Simulation summary

PBEsol gives NiCo₂Se₄ (space group #227) (-3% (001) biaxial strain, out-of-plane dimension fixed) an average nearest-neighbour interatomic distance of 2.230 Å, a shortest Ni nearest-neighbour distance of 2.202 Å and a longest Ni bond length in the first coordination shell of 2.202 Å.
LDA gives pyrargyrite (silver orthothioantimonite) (-2.4% (0001) biaxial strain) a strain energy per atom of 2.262 meV/atom and a mean in-plane stress σ_∥ (positive = tensile) of -0.765 GPa.